First-principles data

Q: What does PET-OMat-S (machine-learned potential) give for rhombohedral ordered In₁.₅Ga₀.₅O₃ (R3)?
A: The V/N is 12.4 A^3/atom.